Ga$_4$Cu$_4$Hf$_3$ (Immm, #71) by DFT-r2SCAN -> volume 15 Å³/atom
Ca2Pd5Au12 (R-3m) by DFT-r2SCAN -> colour CIELAB (L*) 78, colour CIELAB (a*) 3, colour CIELAB (b*) 2, colour CIELAB (C*) 3
Y5MgS6 (C2/m) by DFT-r2SCAN -> absorption of a small sphere in water (400 to 700 nm) 56 μm²/μm³, absorption of a small sphere in water (700 to 1350 nm) 5.6 μm²/μm³
ZrO2 (C2/m) by DFT-r2SCAN -> electrons per atom (filled shells, Zr 4d) 1.7, band centre from the valence band top (filled shells, Zr 4d) -2.61 eV, electrons per atom (filled shells, O 2p) 4.9, band centre from the valence band top (filled shells, O 2p) -1.71 eV
CuPdTi (I4mm, #107) by DFT-r2SCAN -> formation energy -0.4 eV/atom
Pd$_6$Mg$_2$H (Fm-3m, #225) by DFT-r2SCAN -> electrons per atom (filled shells, Pd 4d) 9.5, band centre from the Fermi level (filled shells, Pd 4d) -2.58 eV, electrons per atom (filled shells, H 1s) 1.1, band centre from the Fermi level (filled shells, H 1s) -7.11 eV
MnNb$_2$Si$_3$ (P6$_3$/mmc, #194) by DFT-r2SCAN -> elastic constant (C11) 360 GPa, elastic constant (C12) 142 GPa, elastic constant (C13) 119 GPa, elastic constant (C33) 422 GPa, elastic constant (C44) 148 GPa
Zn$_2$Pd$_4$Sr$_3$ (C2/m, #12) by DFT-r2SCAN -> field gradient Vzz (Zn) 6.91 ×10²¹ V/m², field gradient's asymmetry (Zn) 0.56, quadrupole coupling size (Zn) 20.4 MHz, highest NQR line (Zn) 5.79 MHz
Cu$_{10}$La$_{12}$O$_{31}$ (C2, #5) by DFT-r2SCAN -> states at the Fermi level per eV per atom of its element (La 5d) 0.011, states at the Fermi level per eV per atom of its element (La 4f) 0.007, states at the Fermi level per eV per atom of its element (Cu 3d) 0.22, states at the Fermi level per eV per atom of its element (O 2p) 0.11
Sc$_3$SiN (P4/mbm, #127) by DFT-r2SCAN -> volume 16 Å³/atom
V$_3$Ti$_3$Ge$_5$ (C2/m, #12) by DFT-r2SCAN -> states at the Fermi level per eV per atom of its element (Ti 3d) 0.65, states at the Fermi level per eV per atom of its element (V 3d) 0.76, states at the Fermi level per eV per atom of its element (Ge 4s) 0.006, states at the Fermi level per eV per atom of its element (Ge 4p) 0.049
Ga$_3$Pd$_4$Sc (R-3m, #166) by DFT-r2SCAN -> interband ε2 (0.5 eV) 88, interband ε2 (0.75 eV) 34, interband ε2 (1 eV) 20, interband ε2 (1.25 eV) 17, interband ε2 (1.5 eV) 14, interband ε2 (2 eV) 13
MnAg$_3$Br$_6$Cl$_2$ (C2/m, #12) by r2SCAN+U+rVV10 -> electrons per atom (filled shells, Ag 4d) 9.6, band centre from the Fermi level (filled shells, Ag 4d) -3.46 eV, electrons per atom (filled shells, Mn 3d) 5.2, band centre from the Fermi level (filled shells, Mn 3d) -3.51 eV, electrons per atom (filled shells, Br 4p) 5.4, band centre from the Fermi level (filled shells, Br 4p) -2.46 eV
SnCe$_3$K$_3$Se$_8$ (R-3m, #166) by r2SCAN+rVV10 -> mean Bader charge (K) 0.81 e, mean Bader charge (Ce) 1.84 e, mean Bader charge (Sn) 1.26 e, mean Bader charge (Se) -1.15 e
Ga$_2$Zr$_2$Hf (P4/mbm, #127) by DFT-r2SCAN -> net magnetic moment 0.2 μB/atom
C20H40Ag2N2O6S8 (P-1) by r2SCAN+rVV10 shifted to the HSE06 gap -> onset of direct absorption at 1 per μm 4.53 eV, theoretical onset above band gap 0.18 eV, onset of direct absorption at 10 per μm 5.80 eV, direct absorption at 589 nm 0.00 per μm, efficiency of an ideal solar cell 0.5 μm thick by direct absorption 0.0 %
LaPd2Sn2 (I4/mmm) by DFT-r2SCAN -> absorption of a small sphere in water (400 to 700 nm) 23 μm²/μm³, absorption of a small sphere in water (700 to 1350 nm) 8.4 μm²/μm³
Cu2HgI5 (P1) by r2SCAN+U+rVV10 -> mean Bader basin volume (Cu) 15.5 Å³, mean Bader basin volume (Hg) 27.8 Å³, mean Bader basin volume (I) 42.9 Å³
Ag$_3$Pt$_2$ (Pm, #6) by DFT-r2SCAN -> nearest neighbours (Pt–Pt) 2.75 Å, nearest neighbours (Ag–Ag) 2.76 Å
NiHfGe$_2$ (P4/nmm, #129) by DFT-r2SCAN (remark: metallic, and in good metals electrons carry most of the heat) -> bulk over shear modulus 1.82, longitudinal sound speed 4.85 km/s, transverse sound speed 2.73 km/s, mean sound speed 3.04 km/s, Debye temperature 361 K, minimum lattice thermal conductivity 0.91 W/(m K)
HfNaKO$_3$ (C2/c, #15) by DFT-r2SCAN -> mean electron effective mass 0.50 m_e
C$_{11}$H$_6$As$_2$Fe$_3$O$_9$ (Cmc2$_1$, #36) by r2SCAN+rVV10 -> theoretical band gap 2.5 eV
PtHf$_4$Ge (P4/mcc, #124) by DFT-r2SCAN -> quadrupole coupling size (Ge) 62.2 MHz, highest NQR line (Ge) 10.4 MHz
Mo$_2$Fe$_2$MgO$_8$Cl$_2$ (C2/m, #12) by DFT-HSE06 -> theoretical least direct gap 2.78 eV